Computed values

Task: estimate the PBEsol on r²SCAN geometries result for a Na-for-Ru substitution in Ru<sub>2</sub>Al<sub>3</sub> [I4/mmm] (remark: not checked against measurements).
Answer: defect formation energy of dissolved Na, chemical potentials fixed by bulk Na and bulk Ru 3.39 eV

Task: estimate the RPBE on rescaled r²SCAN geometries result for B at an interstitial site in V [Im-3m] (energetically favored site, boron surrounded by 6 V, supplied by B<sub>2</sub>H<sub>6</sub> decomposition giving off H<sub>2</sub>) (remark: the same calculation in r2SCAN missed its lab check on heats of solution; run without spin, though r2SCAN would give the crystal moments).
Answer: solution energy E<sub>sol</sub> excluding zero-point energy 0.29 eV and heat of solution with the ZPE correction calculated in r2SCAN -0.03 eV

Task: estimate the RPBE on r²SCAN geometries result for an Ag-for-C substitution in MoC [P-6m2] (remark: not checked against measurements).
Answer: heat of solution of silver (references: bulk Ag, diamond-phase carbon) 8.70 eV

Task: estimate the rev-vdW-DF2 on r²SCAN+rVV10 geometries result for one H2 molecule in non-crystalline HfAl<sub>2</sub>O<sub>5</sub> (lowest-energy interstitial site of one cell, centre 1.88 Å from the nearest pristine host atom, shortest contact with the host H···O 2.10 Å) (remark: not checked against measurements; a learned potential made the glass; for the intact gas, which may also react with the glass).
Answer: binding energy of the dissolved species in the host (free gas as zero, negative if bound) 0.62 eV

Task: estimate the r2SCAN result for an Ag-for-Al substitution in AuAl<sub>2</sub> [Fm-3m] (remark: not checked against measurements).
Answer: defect formation energy of dissolved Ag, chemical potentials fixed by bulk Ag and bulk Al 1.18 eV

Q: What does r²SCAN+rVV10 on rescaled r²SCAN geometries give for P trapped at a vacancy of Rh in RhAl [Pm-3m] (P next to 8 Al and 6 Rh, including the vacancy's formation, P taken from P2 gas, removed Rh referred to the pure element) (remark: not checked against measurements)?
A: The solution energy E<sub>sol</sub> excluding zero-point energy is 2.67 eV and the heat of solution with the ZPE correction calculated in r2SCAN is 2.68 eV.

Q: What does RPBE on r²SCAN geometries give for Pt at an interstitial site in Ni<sub>3</sub>Si [Pm-3m] (remark: not checked against measurements; it pushes an atom of Ni off its site)?
A: The heat of solution of Pt from bulk platinum is 3.11 eV.

Task: estimate the RPBE on r²SCAN geometries result for an Ga atom dissolved interstitially in amorphous Cu<sub>50</sub>Ta<sub>50</sub> (relaxed from the largest voids, site-averaged) (remark: not checked against measurements; a learned potential made the glass).
Answer: incorporation energy with respect to bulk Ga 0.00 eV and solution energy at the transition state of the lowest-barrier hop (bulk Ga reference) 0.79 eV

Q: What does RPBE on r²SCAN geometries give for Re at an interstitial site in ZrC [Fm-3m] (remark: not checked against measurements)?
A: The heat of solution of Re from bulk rhenium is 8.48 eV.

Task: estimate the PBEsol on r²SCAN geometries result for a Cr-for-Al substitution in Ni<sub>2</sub>Al<sub>3</sub> [P-3m1] (most stable of the symmetry-inequivalent sites, chemical-potential limits from the pure elements or the onset of spontaneous vacancies, other compounds neglected) (remark: not checked against measurements).
Answer: solution energy of Cr under Ni-rich conditions, relative to bulk Cr 1.20 eV and solution energy of Cr under Al-rich conditions, relative to bulk Cr 2.23 eV

Q: What does optB86b-vdW on r²SCAN geometries give for a K-for-Ta substitution in TaN [P-62m] (most stable of the symmetry-inequivalent sites, chemical-potential limits from the pure elements or the onset of spontaneous vacancies, other compounds neglected) (remark: not checked against measurements; may not be converged with the cell's size)?
A: The solution energy of K under Ta-rich conditions, relative to bulk K is 4.84 eV and the solution energy of K under N-rich conditions, relative to bulk K is 2.16 eV.

Q: What does PBEsol on rescaled r²SCAN geometries give for I trapped at a vacancy of O in IrO<sub>2</sub> [P4<sub>2</sub>/mnm] (I coordinated by 4 Ir and 6 O, vacancy formation energy included, I from HI releasing H<sub>2</sub>, removed O referenced to elemental O) (remark: not checked against measurements)?
A: The solution energy E<sub>sol</sub> excluding zero-point energy is 7.21 eV and the heat of solution with the ZPE correction calculated in r2SCAN is 7.25 eV.

Q: What does r²SCAN+rVV10 give for one He atom in non-crystalline Y<sub>2</sub>O<sub>3</sub> (lowest-energy interstitial site of one cell, centre 2.35 Å from the nearest pristine host atom, shortest contact with the host He···Y 2.45 Å) (remark: not checked against measurements; a learned potential made the glass)?
A: The binding energy of the dissolved species in the host (free gas as zero, negative if bound) is 0.27 eV and the ZPE correction to the solution energy is 0.05 eV.

Q: What does PBEsol on r²SCAN geometries give for an Mn atom dissolved interstitially in amorphous HfO<sub>2</sub> (charge +2, Fermi level at the gap centre, ⟨lowest-energy site⟩ averaged over the simulation cells) (remark: not checked against measurements; a learned potential made the glass; the glass settled further in some cells; this method may prefer other sites)?
A: The incorporation energy with respect to bulk Mn is 0.14 eV and the solution energy relative to an isolated Mn atom is -4.41 eV.

Task: estimate the r²SCAN+rVV10 on r²SCAN geometries result for an extra Co atom in amorphous HfAl2O5 (charge +3, Fermi level at mid-gap, mean over cells' lowest sites) (remark: not checked against measurements; a learned potential made the glass).
Answer: incorporation energy with respect to bulk Co 1.95 eV and solution energy relative to an isolated Co atom -2.94 eV

Q: What does RPBE on r²SCAN geometries give for an Zn atom dissolved interstitially in amorphous Ru<sub>37</sub>Ta<sub>37</sub>N<sub>26</sub> (relaxed from the largest voids, site-averaged) (remark: not checked against measurements; a learned potential made the glass)?
A: The incorporation energy with respect to bulk Zn is 1.16 eV.

Q: What does PBEsol on r²SCAN geometries give for one additional Co atom in an amorphous SiOₓ network with x = 1.75 (charge +3, Fermi level at the gap centre, ⟨lowest-energy site⟩ averaged over the simulation cells) (remark: not checked against measurements; the glass is a bond-switching model; charge or spin leaves the guest in some cells)?
A: The incorporation energy with respect to bulk Co is 9.32 eV and the solution energy relative to an isolated Co atom is 3.50 eV.

Task: estimate the RPBE on r²SCAN geometries result for Ta at an interstitial site in TiSi [Pnma] (remark: not checked against measurements; it pushes an atom of Ti off its site).
Answer: heat of solution of Ta from bulk tantalum 5.24 eV

Task: estimate the r2SCAN result for a Li-for-Nb substitution in NbC [Fm-3m] (remark: not checked against measurements; may not be converged with the cell's size).
Answer: defect formation energy of dissolved Li, chemical potentials fixed by bulk Li and bulk Nb 1.97 eV

Task: estimate the r2SCAN result for In on Nb's site in NbAl3 [I4/mmm] (remark: not checked against measurements).
Answer: defect formation energy of dissolved In, chemical potentials fixed by bulk In and bulk Nb 4.38 eV

Task: estimate the r²SCAN+rVV10 result for one He atom in amorphous GeSe2 (at one cell's lowest site, centred 3.69 Å from the nearest atom of the undisturbed glass, closest contact He to Se 3.70 Å) (remark: not checked against measurements; a learned potential made the glass).
Answer: binding energy of the dissolved species in the host (free gas as zero, negative if bound) -0.03 eV and ZPE correction to the solution energy 0.01 eV

Q: What does r²SCAN+rVV10 give for one N2 molecule in amorphous GeSe (at one cell's lowest site, centred 2.22 Å from the nearest atom of the undisturbed glass, closest contact N to Ge 2.95 Å) (remark: not checked against measurements; a learned potential made the glass; bonds of the glass change)?
A: The binding energy of the dissolved species in the host (free gas as zero, negative if bound) is 0.40 eV and the ZPE correction to the solution energy is 0.04 eV.

Q: What does PBEsol on rescaled r²SCAN geometries give for Br at an interstitial site in IrAl [Pm-3m] (ground-state site, Br source gas: Br<sub>2</sub>) (remark: not checked against measurements; the real crystal is probably full of vacancies, unlike this ideal one; the small cell strains the interstitial, raising its energy)?
A: The solution energy E<sub>sol</sub> excluding zero-point energy is 10.11 eV and the heat of solution with the ZPE correction calculated in r2SCAN is 10.15 eV.

Task: estimate the r²SCAN+rVV10 on rescaled r²SCAN geometries result for interstitial I in RuAl [Pm-3m] (most stable site, I taken from I2 gas) (remark: not checked against measurements; the lowest interstitial has a host atom off its site, which may take a high barrier to reach; the small cell strains the interstitial, raising its energy).
Answer: solution energy E<sub>sol</sub> excluding zero-point energy 8.16 eV and heat of solution with the ZPE correction calculated in r2SCAN 8.19 eV